Computed values

## a-InGaZnO4 at a low density of 4.75 g/cm³, O atom (bonded to 1 In and 2 Ga; 3.17 Å from the defect) at interstitial H (charge +1; as a hydroxyl; nearest metals Ga at 2.5 Å, Ga at 2.7 Å, In at 2.8 Å, Ga at 3.3 Å and Ga at 3.9 Å)
HSE06 on r²SCAN geometries results
remark: such values missed their lab check; a learned potential made the glass; includes a lasting rearrangement of the glass
C_Q(¹⁷O): 5.84 MHz